{"formula": "cubic SnY3Sb4", "sg": "#221", "xc": "AM05", "remark": "doubtful: the cell and its end members may not have kept one structure", "mixing enthalpy with respect to Fm-3m SnSb and Fm-3m YSb [meV/atom]": 75.95}